DFT results

Sr₂Mg₂GaSn (space group Pmc2₁); PET-OMat-S (machine-learned potential); energy of formation: -0.43 eV/atom
Rb₂ReCl₆(111) surface (space group Fm3̄m), thickness t = 5.7 Å; DFT (r2SCAN) (remark: not the ground state); ionization energy: 5.84 eV